Q: What does r²SCAN with semicore states give for a Ga atom (bonded to 6 O at 1.97 to 2.08 Å) in amorphous indium-gallium oxide (3:1 In:Ga) (quenched, defect-free, sample ID 7) (remark: such values missed their lab check; a learned potential made the glass)?
A: The quadrupole coupling C_Q of ⁷¹Ga is -15.8 MHz.